PBEsol on HSE06 geometries predicts that a vacancy–hydrogen defect pair (V_{Ga}–H_{i}) in gallium nitride (charge -1, spin 1/2, about C1 symmetry, nucleus: Ga with 4 N at 1.93 to 1.96 Å, 1.93 Å from the atom with the most spin) has a nuclear quadrupole coupling constant (NQCC) of gallium-69 of 12.6 MHz and a spin density integrated over the atom's Voronoi cell of -0.003 electrons.

HSE06 predicts that a silicon–vacancy defect pair (Si_{Ga}–V_{Zn}) in IGZO (P2/m) (Ga and Zn ordered in rows, charge 0, spin 1/2, about C1 symmetry, nucleus: Ga with 5 O at 1.87 to 2.18 Å, 1.89 Å from the atom with the most spin) (remark: this charge is never the stable one) has a nuclear quadrupole coupling constant (NQCC) of gallium-69 of -11.4 MHz, an EFG asymmetry parameter η of 0.26, a spin density integrated over the atom's Voronoi cell of -0.009 electrons, a s contribution to the site's PAW-sphere spin magnetisation of -0.006 electrons, a local p-channel spin population (PAW-sphere projection) of -0.010 electrons and a d-projected spin magnetization within the atom's PAW sphere of 0.002 electrons.

PBEsol on HSE06 geometries predicts that a germanium–vacancy defect pair (Ge_{Ga}–V_{Ga}) in β-gallium oxide (C2/m) (charge -1, spin 1/2, on the Ga site with 4 O at a mean 1.84 Å and the Ga site with 4 O at a mean 1.84 Å, about Cs symmetry, nucleus: Ga with 4 O at 1.83 to 1.87 Å, 4.14 Å from the atom with the most spin, mean of 2 alike) (remark: this charge is never the stable one; the sign means little, as η is near 1) has a nuclear quadrupole coupling constant (NQCC) of gallium-69 of 15.3 MHz.